DFT results

beta-silicon nitride, Nb replacing Si, charge 0, spin 1/2, about Cs symmetry, nucleus: Nb with 5 N at 1.94 to 2.76 Å, part of the defect and with the most spin
functional: DD-PBE0 on HSE06 geometries
site spin magnetisation (Voronoi-cell integration): 0.716 electrons

HfZrO$_4$ (HZO) (Pc, #7), F-N pair (F$_{\mathrm{O}}$–N$_{\mathrm{O}}$), polar orthorhombic phase, Hf and Zr in alternate (001) planes, charge -1, spin 1/2, on the O site with 1 Hf and 2 Zr at a mean 2.11 Å and the O site with 2 Hf and 2 Zr at a mean 2.19 Å, about C1 symmetry, nucleus: Zr with 7 O at 2.08 to 2.21 Å, 3.31 Å from the atom with the most spin
functional: PBEsol on HSE06 geometries
site spin magnetisation (Voronoi-cell integration): 0.130 electrons

ferroelectric orthorhombic hafnium dioxide, F-F pair (F$_{\mathrm{O}}$–F$_{\mathrm{O}}$), charge -1, spin 1/2, on the O site with 3 Hf at a mean 2.10 Å and the O site with 4 Hf at a mean 2.18 Å, about C1 symmetry, nucleus: F with 3 Hf at 2.12 to 2.30 Å, 1 F at 2.24 Å and 2 O at 2.32 to 2.43 Å, part of the defect, 3.28 Å from the atom with the most spin
functional: r2SCAN on HSE06 geometries
remark: this charge is never the stable one; the electron may be partly the host's own
site spin magnetisation (Voronoi-cell integration): 0.018 electrons

zinc-blende SiGe, Ni replacing Si, an ordered alloy, charge +1, spin 1/2, about C3v symmetry, nucleus: Ge with 1 Ni at 2.34 Å and 3 Si at 2.39 to 2.43 Å, 2.34 Å from the atom with the most spin, mean of 3 alike
functional: DD-PBE0 on HSE06 geometries
remark: sensitive to the k-mesh
site spin magnetisation (Voronoi-cell integration): 0.029 electrons

rutile titania, W replacing Ti, charge 0, spin 1, about Cs symmetry, nucleus: Ti with 6 O at 1.99 to 2.06 Å, with the most spin
functional: HSE06
site spin magnetisation (Voronoi-cell integration): 0.750 electrons
spin-up minus spin-down s occupation in the atom's PAW sphere: 0.006 electrons
p-orbital spin population in the atom's PAW sphere: 0.006 electrons
atomic d spin population ρ$_d$ (PAW sphere): 0.729 electrons

cubic Y2O3 (Ia-3), Si on Y's site next to Si on Y's site, charge +1, spin 1/2, on the Y site with 6 O at a mean 2.28 Å and the Y site with 6 O at a mean 2.28 Å, about C1 symmetry, nucleus: Y with 6 O at 2.25 to 2.81 Å, 3.82 Å from the atom with the most spin
functional: r2SCAN on HSE06 geometries
remark: this charge is never the stable one
site spin magnetisation (Voronoi-cell integration): 0.205 electrons

4H-silicon carbide (P6$_3$mc, #186), Cl-Si pair (Cl$_{\mathrm{C}}$–Si$_{\mathrm{C}}$), 4H polytype, charge +2, spin 1/2, on the hexagonal site of C and the quasi-cubic site of C, about Cs symmetry, nucleus: Si with 4 Si at 2.13 to 2.17 Å, part of the defect, 3.41 Å from the atom with the most spin
functional: DD-PBE0 on HSE06 geometries
site spin magnetisation (Voronoi-cell integration): 0.000 electrons

diamond-cubic germanium (Fd$\bar{3}$m, #227), In-vacancy pair (In$_{\mathrm{Ge}}$–V$_{\mathrm{Ge}}$), at the measured lattice, charge -2, spin 1/2, about C2h symmetry, nucleus: Ge with 4 Ge at 2.45 to 2.48 Å, 4.16 Å from the atom with the most spin, mean of 4 alike
functional: r2SCAN on HSE06 geometries
remark: probably depends on the cell's size; sensitive to the k-mesh
site spin magnetisation (Voronoi-cell integration): 0.011 electrons

cubic MgO (magnesia) (Fm$\bar{3}$m, #225), Sn replacing Mg, charge +1, spin 1/2, about Oh symmetry, nucleus: Sn with 6 O at 2.18 Å, part of the defect and with the most spin
functional: HSE06
remark: this charge is never the stable one
site spin magnetisation (Voronoi-cell integration): 0.332 electrons
spin-up minus spin-down s occupation in the atom's PAW sphere: 0.502 electrons
p-orbital spin population in the atom's PAW sphere: -0.010 electrons
atomic d spin population ρ$_d$ (PAW sphere): -0.007 electrons

zinc-blende GaAs (F-43m), B on Ga's site next to interstitial H, charge 0, spin 1/2, about C3v symmetry, nucleus: Ga with 4 As at 2.44 to 2.46 Å, 5.95 Å from the atom with the most spin, mean of 3 alike
functional: PBEsol on HSE06 geometries
site spin magnetisation (Voronoi-cell integration): 0.015 electrons

zinc-blende InP (F-43m), P on In's site, charge +1, spin 1/2, about C3v symmetry, nucleus: P with 3 In at 2.56 to 2.57 Å and 1 P at 2.61 Å, with the most spin
functional: PBEsol on HSE06 geometries
remark: its structure isn't quite that of the measured centre
site spin magnetisation (Voronoi-cell integration): 0.282 electrons

α-quartz silicon dioxide, Hf-Cu pair (Hf$_{\mathrm{Si}}$–Cu$_{\mathrm{i}}$), charge +2, spin 1/2, about C1 symmetry, nucleus: Si with 4 O at 1.57 to 1.68 Å, 2.77 Å from the atom with the most spin
functional: r2SCAN on HSE06 geometries
site spin magnetisation (Voronoi-cell integration): -0.001 electrons

monoclinic zirconium oxide, Os replacing Zr, charge 0, spin 1, about C1 symmetry, nucleus: Zr with 7 O at 2.04 to 2.31 Å, 3.41 Å from the atom with the most spin
functional: HSE06
site spin magnetisation (Voronoi-cell integration): 0.003 electrons
spin-up minus spin-down s occupation in the atom's PAW sphere: 0.002 electrons
atomic d spin population ρ$_d$ (PAW sphere): 0.002 electrons

wurtzite AlN (P63mc), Si on Al's site next to Zn on Al's site, charge +1, spin 1/2, about C1 symmetry, nucleus: Si with 4 N at 1.74 to 1.79 Å, part of the defect, 3.76 Å from the atom with the most spin
functional: r2SCAN on HSE06 geometries
site spin magnetisation (Voronoi-cell integration): 0.000 electrons

3C-gallium(III) phosphide, Ru replacing Ga, charge -1, spin 1, about C3v symmetry, nucleus: Ga with 4 P at 2.37 to 2.38 Å, 3.84 Å from the atom with the most spin, mean of 3 alike
functional: r2SCAN on HSE06 geometries
remark: the ground state is unsure
site spin magnetisation (Voronoi-cell integration): 0.021 electrons

zircon-type hafnium orthosilicate, Al-La pair (Al$_{\mathrm{Si}}$–La$_{\mathrm{Hf}}$), charge -1, spin 1/2, about C1 symmetry, nucleus: La with 8 O at 2.30 to 2.48 Å, part of the defect, 4.8 Å from the atom with the most spin
functional: PBEsol on HSE06 geometries
site spin magnetisation (Voronoi-cell integration): 0.013 electrons